formula; symmetry; functional; result
CuGa₂AsS₂; I4̄m2, #119; Slack's formula on r²SCAN's elastic constants; lattice thermal conductivity at 300 K by Slack's formula 8.0 W/(m K)
Y₄ZnS₂(0 2 3) surface; Cmcm, #63; DFT-r2SCAN; work function 3.17 eV
cubic Ti₂C; -; DFT-r2SCAN; "resistivity at 300 K of a square wire 8 nm wide in r2SCAN, with any correction for spin-orbit coupling 47.9 μΩ cm; Drude lifetime of the electrons at 300 K in r2SCAN, with any correction for spin-orbit coupling 24.0 fs; phonon-limited resistivity at 77 K by Ziman's formula in r2SCAN, with any correction for spin-orbit coupling 1.90 μΩ cm; plasma energy in r2SCAN, with any correction for spin-orbit coupling 2.73 eV; rise of the phonon-limited resistivity with temperature at 300 K in r2SCAN, with any correction for spin-orbit coupling 0.445 % per K; ratio of the highest to the lowest resistivity by direction in r2SCAN, with any correction for spin-orbit coupling 1.00"
Ca₃Ga₄O₉; Cmm2, #35; a fit to the RPA's screening (on r²SCAN's bands); inverse range of the screening 1.38 Å⁻¹
Sr₂Mn(OH)₆; P2₁/c, #14; HSE06, on the structure from r²SCAN+U; electronic permittivity 2.84
Cs2In7Sb; P-4m2; Eliashberg theory (on r²SCAN's linear response, with PBEsol's spin-orbit correction); "Sommerfeld coefficient γ in r2SCAN, with any correction for spin-orbit coupling 15.96 mJ/(mol K²); superconducting temperature by anisotropic Eliashberg theory in r2SCAN, with any correction for spin-orbit coupling 1.8 K; electron-phonon coupling λ 0.69; superconducting temperature by isotropic Eliashberg theory in r2SCAN, with any correction for spin-orbit coupling 1.7 K; spread of the superconducting gap over the Fermi surface in r2SCAN, with any correction for spin-orbit coupling 30 %; London penetration depth without defects in r2SCAN, with any correction for spin-orbit coupling 75 nm"
rhombohedral Sb₂Se₃; -; DFT-r2SCAN; "electron-phonon coupling λ with 0.05 holes per atom in r2SCAN 0.585; logarithmic mean energy of the phonons that couple with 0.05 holes per atom in r2SCAN 7.6 meV; superconducting temperature by anisotropic theory with 0.05 holes per atom in r2SCAN 1.9 K; superconducting temperature with 0.05 holes per atom in r2SCAN 1.7 K"
Y₂PtSe; Cmcm, #63; DFT-r2SCAN; volume 23.4 Å³/atom